DFT results

We ran r2SCAN on chromium monoboride in Cmcm and found that its percent change of axes for 1 percent of volume (a) is 0.35, its percent change of axes for 1 percent of volume (b) is 0.32 and its percent change of axes for 1 percent of volume (c) is 0.33.